Computed values

[PBE] Mn-Zn compound MnZn₃ (space group Pm3̄m, no. 221): net magnetic moment μ = 0.49 Bohr magnetons per atom
[rSCAN] vanadium sulfide (V₃S₄) (space group P6₃/m, no. 176), +1.6% uniaxial strain along [11-20]: calculated band gap Eg = 0.00 eV
[WC] magnesium beryllium phosphide (MgBe₂P₂) (space group P3̄m1, no. 164): cell volume per atom = 14.1 A^3/atom
[LDA (VWN)] Ti₂NbCP₂ (space group P3m1, no. 156): calculated band gap Eg = 0.00 eV